DFT results

Formula & Theory & Optical dielectric constant ε∞ with the gap opened to match HSE06 & Total (electronic + ionic) dielectric constant with the gap shifted to that of HSE06 \\
\hline
cubic perovskite potassium magnesium hydride & PBEsol, with the gap widened to HSE06's & 3.3 & 9.0 \\